DFT results

* CsHgBrI2 [P2_1/m]: HSE06 hybrid DFT calculated VBM–CBM gap 3.3 eV
* CuAlSeTe [Cc]: HSE12 calculated VBM–CBM gap 2.5 eV
* ScOBr [Pmmn], two-dimensional structure, 3-layer stack: r2SCAN+D3(BJ) ⟨dNN⟩ 2.266 Å
* Ag2Al [P2_1/m], (010) face, 10.4-Å-thick slab: DFT-LDA work function Φ 4.4 eV
* TiMnRh2 [P4/mmm]: DFT (PBEsol) near-Fermi-level density of states (DOS, window half-width ≈ 0.4 eV) 0.511 states/eV per atom, spin polarization around the Fermi energy 4.83 %, maximum site-projected spin moment 3.833 Bohr magnetons
* Sc3Se2S [Immm], (100) face, 7.5-Å-thick slab: SevenNet-0 (machine-learned potential) surface energy per unit area 0.8 J/m^2
* CaTiP2O8 [C2/m], neutral P interstitial, 36-atom cell: DFT (PBEsol) total spin moment ms of the cell 1 Bohr magnetons, maximum site-projected spin moment 0.350 Bohr magnetons
* AgCu6 [Immm], (100) face, 3.9-Å-thick slab: EAM (force field) surface energy per unit area 1.4 J/m^2
* HfZrGe2O8 [Pm]: PBEsol0 calculated width of the largest electronic gap close to EF 4.524 eV, calculated gap between the highest occupied and lowest unoccupied levels 4.524 eV
* AlB2-type ScB2 [P6/mmm]: DFT-LDA near-Fermi-level density of states (DOS, window half-width ≈ 0.4 eV) 0.295 states/eV per atom
* ZnHfN2 [I-42d], neutral Zn-on-Hf antisite, pure-element reservoirs, 32-atom supercell: PET-OMat-S (machine-learned potential) formation energy 6.4 eV
* CsAgSnCl6 [P312]: HSE06 hybrid DFT calculated VBM–CBM gap 3.2 eV
* HgZn2S3 [Imm2], (100) face, 5.8-Å-thick slab: DFT (PBEsol) surface energy per unit area 0.4 J/m^2
* In2Te5 [Cmc21]: r2SCAN+D3(BJ) formation enthalpy -0.3 eV atom⁻¹ [experiment: In2Te5 (phase not stated): formation enthalpy = -175.3 kJ/mol (298.15 K)]
* NpSe [Fm-3m]: r2SCAN meta-GGA magnetic moment per atom 2.1 Bohr magnetons per atom
* ZrNb2MoS8 [Imm2], neutral interstitial H atom, cell size N_atoms = 24: HSE06+D3(BJ) (remark: doubtful) total spin moment ms of the cell 2.994 Bohr magnetons
* RhCu5 [P4/mmm], (101) face, 10.0-Å-thick slab: PET-MAD-S 1.6 (machine-learned potential) surface energy per unit area 1.9 J/m^2
* NbMoPt2Al4 [Pmm2], neutral vacancy on the Pt sublattice (next to 6 Al, 2 Mo, 2 Nb and 2 Pt), pure-element reservoirs, 32-atom supercell: HSE06 hybrid DFT (remark: doubtful: it includes the strain energy of another functional's geometry) formation energy 1.5 eV
* TaMo [I4/mmm], (110) face, 14.4-Å-thick slab: WC near-Fermi-level density of states (DOS, window half-width ≈ 0.2 eV) 0.926 states/eV per atom
* MnAuAg [I4mm]: DFT (PBEsol) V/N 16 Å^3/atom
* L12 Ni3Sn [Pm-3m], Ag substituting for Sn, 1 in 8: r2SCAN meta-GGA near-Fermi-level density of states (DOS, window half-width ≈ 0.4 eV) 0.986 states/eV per atom
* B1 NaH, neutral vacancy on the H sublattice, cell size N_atoms = 54: HSE06@PBE calculated width of the largest electronic gap close to EF 2.756 eV, calculated gap between the highest occupied and lowest unoccupied levels 1.549 eV, total spin moment ms of the cell 1 Bohr magnetons, maximum site-projected spin moment 0.020 Bohr magnetons
* ZrNiAuAl, (10-10) film, about 11 Å thick: rev-vdW-DF2 work function Φ 4.1 eV
* CdSnSeTe [R3m], neutral Te-on-Se antisite, pure-element reservoirs, 28-atom supercell: MACE-MPA-0 (machine-learned potential) (remark: doubtful: it includes the strain energy of another functional's geometry) formation energy 0.1 eV